With r²SCAN+rVV10, we obtain for a surface Mo atom (bonded to 10 Mo, and to C and O of the adsorbate; 0.1 Å above the adsorbate-free surface's top heavy atom) beside reacted CO2 (split into O (on Mo) and CO (on Mo)) on adsorbate-free Mo(110) (0.89 nm⁻² coverage) (remark: other products may be lower) a minimum Mo–Mo bond length of 2.62 Å, a max. Mo-Mo bond distance of 3.18 Å, a Mo(surface)-C(adsorbate) bond distance of 2.22 Å and a Mo(surface)-O(adsorbate) bond distance of 2.26 Å.